DFT (r2SCAN) predicts that cubic Pt2Au (Fd-3m, cubic) has a volume of 17.0 A^3/atom.
rVV10 gives triclinic CuSeO3 (P-1, triclinic) (lattice parameters set to AgSeO3 values) a frequency of the lowest Γ-point optical mode (negative values denote imaginary frequencies) of 64.14 cm⁻¹.
DFT (r2SCAN) predicts that orthorhombic TaAu3 (Pmmn, orthorhombic) (remark: without LO-TO splitting) has a highest Γ-point phonon frequency of 168 cm⁻¹.
DFT (PBEsol) gives cubic Ba2HfPdO6 (Fm-3m, cubic) (remark: doubtful) a relative permittivity εr (electronic contribution, averaged over directions) of 6.981 and a polarization-averaged long-wavelength refractive index of 2.642.